Ni8Pt2Zn (C2/m) | r²SCAN | μ_0M_s: 0.53 T | spin polarisation P(EF): -65 %